We ran r²SCAN with semicore states on a Zn atom (bonded to 4 O at 1.91 to 2.09 Å) in InGaZnO4 in a low-density amorphous state at 4.75 g/cm³ (defect-free, quenched sample 1) (remark: such values missed their lab check; a learned potential made the glass) and found that its quadrupole coupling C_Q of ⁶⁷Zn is -27.0 MHz.